With r²SCAN+rVV10, we obtain for HBr on an otherwise clean Co(0001) surface (molecular adsorption, coverage 1.19 nm⁻²) (remark: at best metastable, as a reacted form is lower in r2SCAN+rVV10) a min. d(Br–Co), adsorbate Br to surface Co of 2.66 Å and a largest Δd(Br-H) on adsorption of 0.015 Å.